Calculated properties

We ran PBEsol on Rb3ReO4 (Imm2) (remark: doubtful) and found that its shortest Re–X distance (X in the first shell) is 1.797 angstrom and its longest Re bond length in the first coordination shell is 1.821 angstrom. When monoclinic HfRe2S3Se2Te (Cm) is calculated with r2SCAN+rVV10, the shortest Re–X distance (X in the first shell) is 2.355 angstrom and the longest Re bond length in the first coordination shell is 2.678 angstrom. We ran r2SCAN+rVV10 on monoclinic TiMoReSe6 (Cm) and found that its shortest Re–X distance (X in the first shell) is 2.506 angstrom and its longest Re bond length in the first coordination shell is 2.526 angstrom. We ran rVV10 on monoclinic Mo4ReS9Te (Cm) and found that its shortest Re–X distance (X in the first shell) is 2.407 angstrom and its longest Re bond length in the first coordination shell is 2.429 angstrom.